| Formula | System | Functional | Remark | Result |
|---|---|---|---|---|
| clean W(110) surface | reaction MoF6 → MoF5* + F* at a full inhibitor layer of butanethiol (bound by BuSH → C4H9S* + ½ H2; 6.1 per nm²), 1.48 nm² supercell, gas pressure 10 Pa | transition-state theory on r2SCAN+rVV10 | not checked against measurements; each molecule is taken to wait as the bound ion; from a constrained structure, not a true saddle; other bonds change too; the adsorbed precursor is ionized, so this holds only at about one per cell; the inhibitors move aside, over an unknown barrier; the top may be a constrained point on the way into the layer; with estimated vibrations | Arrhenius activation energy of the reaction from the adsorbed state at 400 °C 1.89 eV; log10 of the frequency factor for reaction of the adsorbed molecule in s⁻¹ at 400 °C 12.2; log10 of the first-order rate constant for reaction of the adsorbed species, in s⁻¹, at 400 °C -2.0 |
| amorphous SiO₂ after drying, with exposed, strained Si and a free OH coverage of 1.4 per nm² | reaction O-[C3H9Si]* + HfCl4 → O-HfCl3* + [C3H9Si]Cl at a full inhibitor layer of (dimethylamino)trimethylsilane (bound by SiMe3(NMe2) → SiC3H9* + C2H6N*; 0.7 per nm²), 1.45 nm² supercell, gas pressure 10 Pa | transition-state theory on ωB97M-V//r2SCAN+rVV10 | not checked against measurements; one patch of a glass that a learned potential made; the slab has a lower form; with estimated vibrations | log10 of the first-order rate constant for reaction of the adsorbed species, in s⁻¹, at 250 °C -7.7 |
| clean Ru(0001) surface | reaction Ru(acac)3 → C15H20O6Ru* + H* (by C-H scission; Ru(acac)3 = tris(acetylacetonato)ruthenium), 1.57 nm² supercell | RPBE//r2SCAN+rVV10 | r2SCAN+rVV10 missed its lab check on barriers | transition-state energy referenced to the reactants at infinite separation 1.44 eV |
| amorphous Si3N4 with 4.3 NH2 and 4.3 NH per nm², carrying the product of N-H* + CoCp2 → N-Co(C5H5)* + CpH | H2 adsorbed, 1.16 nm² supercell | optB88-vdW//r2SCAN+rVV10 | not checked against measurements; a bond of the adsorbed molecule is much longer than in the gas; includes a rearrangement of the surface; one patch of a glass that a learned potential made; the precursor's own reaction is doubtful; the reference surface relaxed to a lower form; the slab has a lower form | molecular E_ads, negative for exothermic adsorption -0.27 eV |
| clean Cu(100) surface | reaction C4H9S* → C4H9* + S* at a full inhibitor layer of butanethiol (bound by BuSH → C4H9S* + ½ H2; 5.9 per nm²), 1.01 nm² supercell | optB88-vdW//r2SCAN+rVV10 | r2SCAN+rVV10 missed its lab check on layers' densities and losses | activation energy (E_act) 0.89 eV |
| Si(110), with one H on each top Si atom | HfCl4 adsorbed, 1.25 nm² cell | transition-state theory on ωB97M-V//r2SCAN+rVV10 | not checked against measurements | log10[k_des,mol (s⁻¹)] at 150 °C 12.0; log10[k_des,mol (s⁻¹)] at 250 °C 12.8 |
| pristine amorphous Al₂O₃ | tricarbonyl(trimethylenemethane)ruthenium adsorbed, 1.11 nm² supercell, gas pressure 10 Pa | transition-state theory on optB88-vdW//r2SCAN+rVV10 | not checked against measurements; one patch of a glass that a learned potential made; the adsorbed molecule has a nearly broken bond | common logarithm of the fraction of sites occupied by the intact molecule at equilibrium at 250 °C, disregarding reactions -1.2 |
| Si₀.₅Ge₀.₅(100)-(2×1) slab with one Cl adsorbed on each atom of the surface dimers | reaction SiCl4 → SiCl3* + Cl* (opening one of the surface's Si-Ge bonds), 1.22 nm² supercell | HSE06-D3(BJ)//r2SCAN+rVV10 | not checked against measurements; one random arrangement of the alloy | ΔE, separated reactants → adsorbed products 1.19 eV |
| amorphous HfO₂ surface with an OH density of 6.7 nm⁻² | trichloro(cyclopentadienyl)hafnium adsorbed on a full inhibitor layer of acetylacetone (enol) (bound by Hacac + OH* → C5H7O2* + H2O; 3.3 per nm²), 1.19 nm² supercell, gas pressure 10 Pa | transition-state theory on rev-vdW-DF2//r2SCAN+rVV10 | not checked against measurements; one patch of a glass that a learned potential made; with estimated vibrations | common logarithm of the fraction of sites occupied by the intact molecule at equilibrium at 250 °C, disregarding reactions -9.8 |
| clean Pt(111) surface | reaction Ru(tmm)(CO)3 → C7H5O3Ru* + H* (by C-H scission; Ru(tmm)(CO)3 = tricarbonyl(trimethylenemethane)ruthenium) at a full inhibitor layer of 3-hexyne (bound by hexyne → C6H9* + ½ H2; 3.0 per nm²), 1.67 nm² supercell | r2SCAN+rVV10 | an unconfirmed saddle | reacting C–H bond distance at the saddle point 1.63 Å; reacting H–Pt bond distance at the saddle point 1.58 Å; reacting C–Pt bond distance at the saddle point 2.15 Å |
| bare CoSi2(111), ending in a Si-Co-Si trilayer | RuO4 adsorbed, 1.10 nm² cell, gas at 10 Pa | transition-state theory on r2SCAN+rVV10 | not checked against measurements | common logarithm of the fraction of sites occupied by the intact molecule at equilibrium at 250 °C, disregarding reactions 0.0 |
| clean Co(0001) surface | dichlorobis(cyclopentadienyl)hafnium adsorbed, 0.84 nm² supercell, gas pressure 10 Pa | transition-state theory on rev-vdW-DF2//r2SCAN+rVV10 | this method missed its lab check on desorption; crowded by its periodic images; the adsorbed molecule has a nearly broken bond | common logarithm of the fraction of sites occupied by the intact molecule at equilibrium at 250 °C, disregarding reactions 0.0 |
| bare C54-TiSi2(001) | reaction Hf(NMe2)4 → C8H23HfN4* + H* (by C-H scission; Hf(NMe2)4 = tetrakis(dimethylamido)hafnium) at a full inhibitor layer of acetic acid (bound by AcOH → C2H3O2* + H*; 3.2 per nm²), less one molecule per cell,, 1.57 nm² cell, gas at 10 Pa | transition-state theory on r2SCAN+rVV10 | not checked against measurements; the slab has a lower form; with estimated vibrations | Arrhenius activation energy of the reaction from the adsorbed state at 250 °C 1.59 eV; log10 of the first-order rate constant for reaction of the adsorbed species, in s⁻¹, at 250 °C -2.3; base-10 logarithm of the reverse rate coefficient in s⁻¹ at 250 °C 12.2; lg of the reactive collision probability at the surface at 250 °C -4.6 |
| hydroxylated m-ZrO₂(1̄11), bridging OH coverage 4.5 nm⁻² | reaction O-H* + MoO2(acac)2 → O-MoO(OH)(acac)2* (MoO2(acac)2 = bis(acetylacetonato)dioxomolybdenum), 1.33 nm² supercell | HSE06-D3(BJ)//r2SCAN+rVV10 | not checked against measurements; other bonds change too | ΔE, separated reactants → adsorbed products, annealed surface -2.15 eV |
| disordered RuO2 layer on Ru(0001), with 3.8 OH per nm² (a model of ruthenium's native oxide) | tricarbonyl(trimethylenemethane)ruthenium adsorbed on a full inhibitor layer of pyridine (bound by pyridine → pyridine*; 1.9 per nm²), 1.57 nm² cell | r2SCAN+rVV10 | one patch of a glass that a learned potential made; the reference layer relaxed to a lower form | d(C_ads–H_surf), shortest 2.44 Å; height of the precursor Ru atom above the topmost heavy atom of the undisturbed layer -0.6 Å; Q_Bader(adsorbate) -0.02 e |
| amorphous Si₂N₂O surface model with NH₂, OH and NH groups at respective areal densities of 1.7, 3.4 and 3.4 nm⁻² | reaction O-H* + Hf(NMe2)4 → O-Hf(NMe2)3* + HNMe2 (Hf(NMe2)4 = tetrakis(dimethylamido)hafnium) at a full inhibitor layer of (dimethylamino)trimethylsilane (bound by SiMe3(NMe2) + H* → SiC3H9* + C2H7N; 2.5 per nm²), 1.18 nm² supercell, gas pressure 10 Pa | transition-state theory on rev-vdW-DF2//r2SCAN+rVV10 | not checked against measurements; from a constrained structure, not a true saddle; its edge-sharing tetrahedra may be unusually reactive; one patch of a glass that a learned potential made; the slab has a lower form; with estimated vibrations | log10 of the first-order rate constant for reaction of the adsorbed species, in s⁻¹, at 250 °C -36.7 |
| amorphous TiO₂ with 4.1 OH·nm⁻² following the surface reaction O-H* + Ru(dmpd)2 → O-Ru(dmpd)* + Hdmpd | reaction Ru(dmpd)* + H2 → RuH* + Hdmpd, 1.46 nm² supercell, gas pressure 10 Pa | transition-state theory on HSE06-D3(BJ)//r2SCAN+rVV10 | not checked against measurements; one patch of a glass that a learned potential made; the precursor's own reaction is doubtful; the product can fall back, so it assumes a further step that takes 1 s; with estimated vibrations | log10 of the net rate per site in s⁻¹ at 150 °C, ignoring competing reactions -7.5; log10 of the net rate per site in s⁻¹ at 250 °C, ignoring competing reactions -8.3; log10 of the net rate per site in s⁻¹ at 350 °C, ignoring competing reactions -8.8; log10 of the net rate per site in s⁻¹ at 450 °C, ignoring competing reactions -9.3 |
| amorphous Ta₂O₅ with 4.7 OH per nm² after the reaction O-H* + MoO₂(acac)2 → O-MoO₂(acac)* + Hacac | reaction MoO2(acac)* + H2 → MoHO2* + Hacac, 1.27 nm² supercell | r2SCAN+rVV10 | one patch of a glass that a learned potential made; the precursor's own reaction is doubtful; the reference surface relaxed to a lower form; the slab has a lower form | length of the Mo-H bond created by the reaction, measured in the product 1.71 Å |
| clean (100)-oriented TiN surface | reaction [CH3O3S]* + MoCl5 → Cl* + [CH3O3S]MoCl4* at a full inhibitor layer of methanesulfonic acid (bound by MeSO3H → CH3SO3* + ½ H2; 5.6 per nm²), less one molecule per cell,, 1.78 nm² supercell, gas pressure 10 Pa | transition-state theory on r2SCAN+rVV10 | not checked against measurements; each molecule is taken to wait as the bound ion; from a constrained structure, not a true saddle; the adsorbed precursor is ionized, so this holds only at about one per cell; with estimated vibrations | log10 of the frequency factor for reaction of the adsorbed molecule in s⁻¹ at 400 °C 10.8; log10 of the first-order rate constant for reaction of the adsorbed species, in s⁻¹, at 400 °C -20.2 |
| a-MoO₃ with 4.1 OH/nm² (Mo native oxide model) | reaction O-H* + HfCl4 → O-HfCl3* + HCl at a full inhibitor layer of bis(dimethylamino)dimethylsilane (bound by SiMe2(NMe2)2 + H* → SiC4H12N* + C2H7N; 2.0 per nm²), 1.46 nm² supercell, gas pressure 10 Pa | transition-state theory on HSE06-D3(BJ)//r2SCAN+rVV10 | not checked against measurements; from a constrained structure, not a true saddle; one patch of a glass that a learned potential made; the products lie above the transition state; the top may be a constrained point on the way into the layer; with estimated vibrations | Arrhenius activation energy of the reaction from the adsorbed state at 250 °C 0.26 eV; log10 of the first-order rate constant for reaction of the adsorbed species, in s⁻¹, at 250 °C 10.6; lg of the reactive collision probability at the surface at 250 °C 0.0 |
| TiN(111), with a full layer of O in the places of the next N, and H on one O in three versus amorphous SiO2 with 4.1 OH per nm² | initial uptake of (1-ethyl-1,4-cyclohexadiene)(ethylbenzene)ruthenium with no inhibitor, precursor at 10 Pa | transition-state theory on rev-vdW-DF2//r2SCAN+rVV10 (no better than guessing on published processes) | this method missed its lab check on sticking probabilities; first steps on ideal surfaces, not a film's selectivity; one patch of a glass that a learned potential made; the limits are for a further step that takes 1 s or no time; the reference surface relaxed to a lower form; the slab has a lower form; this approach missed its lab check on selectivity; uptake on SiO2 is rough; uptake on oxidised TiN is rough | lower limit of the base-10 logarithm of the rate of uptake on oxidised TiN relative to that on SiO₂ at 150 °C -10.8; lower limit of the base-10 logarithm of the rate of uptake on oxidised TiN relative to that on SiO₂ at 350 °C -8.1; upper limit of the base-10 logarithm of the uptake rate on oxidised TiN relative to SiO₂ at 150 °C -4.7; upper limit of the base-10 logarithm of the uptake rate on oxidised TiN relative to SiO₂ at 350 °C -0.9 |
| amorphous WO3 with 4.1 OH per nm² (a model of tungsten's native oxide), carrying the product of O-H* + Ru(acac)2(CO)2 → O-Ru(acac)(CO)2* + Hacac | reaction Ru(acac)(CO)2* + H2 → RuH(CO)2* + Hacac, 1.46 nm² supercell | optB88-vdW//r2SCAN+rVV10 | not checked against measurements; a lower path may exist; one patch of a glass that a learned potential made; the precursor's own reaction is doubtful | reaction barrier from the adsorbed state 1.59 eV; transition-state energy referenced to the reactants at infinite separation 1.48 eV |
| bare Mo(110) | (tert-butylimido)tris(dimethylamido)tantalum adsorbed on a full inhibitor layer of butanethiol (bound by BuSH → C4H9S* + ½ H2; 5.9 per nm²), less one molecule per cell,, 1.54 nm² cell | transition-state theory on optB88-vdW//r2SCAN+rVV10 | not checked against measurements; its electronic state is in doubt; with estimated vibrations | log10[k_des,mol (s⁻¹)] at 150 °C 9.5; log10[k_des,mol (s⁻¹)] at 250 °C 11.5; log10[k_des,mol (s⁻¹)] at 350 °C 12.8 |
| hydroxylated w-ZnO(0001) with 5.6 bridging OH nm⁻² | MoCl5 adsorbed on a full inhibitor layer of aniline (bound by aniline + OH* → C6H6N* + H2O; 4.9 per nm²), less one molecule per cell,, 1.44 nm² supercell, gas pressure 10 Pa | transition-state theory on rev-vdW-DF2//r2SCAN+rVV10 | not checked against measurements; the adsorbed precursor is ionized, so this holds only at about one per cell; the polar slab has an unscreened field; with estimated vibrations | common logarithm of the fraction of sites occupied by the intact molecule at equilibrium at 400 °C, disregarding reactions -7.4 |